{"formula": "ZrPdCuIn", "sg": "P4/nmm, no. 129", "xc": "r²SCAN", "remark": "doubtful", "energy relative to the F-43m ordering [meV per atom]": 2.106}
{"formula": "TaNbWMo", "sg": "P4/nmm, no. 129", "xc": "rev-vdW-DF2", "remark": "doubtful: it includes the strain energy of another functional's geometry", "energy relative to the F-43m ordering [meV per atom]": -2.600}
{"formula": "KBaHgSb", "sg": "P42/mmc, no. 131", "xc": "MACE-MPA-0+D3(BJ) (machine-learned potential)", "energy relative to the F-43m ordering [meV per atom]": 28.86}
{"formula": "LiScPdGe", "sg": "P4/nmm, no. 129", "xc": "GGA-PBEsol", "energy relative to the F-43m ordering [meV per atom]": 261.0}
{"formula": "BaSrZrTaO6", "sg": "P42/mmc, no. 131", "xc": "HISS+SOC", "remark": "doubtful: it includes the strain energy of another functional's geometry", "energy relative to the F-43m ordering [meV per atom]": -2.524}
{"formula": "LiNbCoAl", "sg": "P-43m, no. 215", "xc": "r²SCAN", "remark": "doubtful: a missing or small moment may come from starting with too little spin, or none", "energy relative to the F-43m ordering [meV per atom]": 197.1}
{"formula": "MgIrAgIn", "sg": "P42/mmc, no. 131", "xc": "LDA", "remark": "doubtful: it includes the strain energy of another functional's geometry", "energy relative to the F-43m ordering [meV per atom]": 5.638}
{"formula": "LiZrCoPb", "sg": "P4/nmm, no. 129", "xc": "PET-OMat-S (machine-learned potential)", "energy relative to the F-43m ordering [meV per atom]": 117.2}
{"formula": "ZrRuFeSn", "sg": "P-43m, no. 215", "xc": "MS0", "remark": "doubtful: it includes the strain energy of another functional's geometry", "energy relative to the F-43m ordering [meV per atom]": 1.318}
{"formula": "ZrIrCuAl", "sg": "P-43m, no. 215", "xc": "WC", "remark": "doubtful: it includes the strain energy of another functional's geometry", "energy relative to the F-43m ordering [meV per atom]": 63.83}
{"formula": "LiZrPdAl", "sg": "P-43m, no. 215", "xc": "LDA", "remark": "doubtful: it includes the strain energy of another functional's geometry", "energy relative to the F-43m ordering [meV per atom]": 142.1}
{"formula": "Sc6AlGaO", "sg": "P4/nmm, no. 129", "xc": "HSE", "remark": "doubtful: it includes the strain energy of another functional's geometry", "energy relative to the F-43m ordering [meV per atom]": 0.287}
{"formula": "LiTiPtGa", "sg": "P4/nmm, no. 129", "xc": "LDA (VWN)", "remark": "doubtful: it includes the strain energy of another functional's geometry", "energy relative to the F-43m ordering [meV per atom]": 296.9}
{"formula": "MgScRhPt", "sg": "P4/nmm, no. 129", "xc": "HSE12s", "remark": "doubtful: it includes the strain energy of another functional's geometry", "energy relative to the F-43m ordering [meV per atom]": -6.593}
{"formula": "CsRbSnI6", "sg": "P4/nmm, no. 129", "xc": "LAK", "remark": "doubtful", "energy relative to the F-43m ordering [meV per atom]": -0.591}
{"formula": "ZrNH", "sg": "P42/mmc, no. 131", "xc": "HSE", "remark": "doubtful: it includes the strain energy of another functional's geometry", "energy relative to the F-43m ordering [meV per atom]": 285.4}
{"formula": "ThRhAs", "sg": "P-42m, no. 111", "xc": "r²SCAN", "energy relative to the F-43m ordering [meV per atom]": 439.4}
{"formula": "NiAuCuIn", "sg": "P42/mmc, no. 131", "xc": "HSE", "remark": "doubtful: it includes the strain energy of another functional's geometry", "energy relative to the F-43m ordering [meV per atom]": -2.164}
{"formula": "TiPtGe", "sg": "P42/mmc", "xc": "RPA@r2SCAN", "energy relative to the F-43m ordering [meV per atom]": 335.7}
{"formula": "KLiSeO4", "sg": "I-4m2", "xc": "GGA-PBEsol", "remark": "doubtful: a missing or small moment may come from starting with too little spin, or none", "energy relative to the F-43m ordering [meV per atom]": 652.0}
{"formula": "KRbNaHoF6", "sg": "P42/mmc, no. 131", "xc": "r²SCAN", "remark": "doubtful: it includes the strain energy of another functional's geometry", "energy relative to the F-43m ordering [meV per atom]": 58.39}
{"formula": "MgZrRuRh", "sg": "P4/nmm, no. 129", "xc": "PET-MAD-S 1.6 (machine-learned potential)", "energy relative to the F-43m ordering [meV per atom]": 37.13}
{"formula": "DyNiSb", "sg": "P42/mmc", "xc": "PET-OMat-S (machine-learned potential)", "energy relative to the F-43m ordering [meV per atom]": 419.7}